Formula, Space group, Case, Method, V/N [Å3/atom]
Rb2Te (rubidium telluride), "P6_3/mmc, #194", at 1.5 GPa, revPBE+D3(BJ), 38.1
Gd3Ir4Cd8, Fm-3m, -, PBE+U, 20.9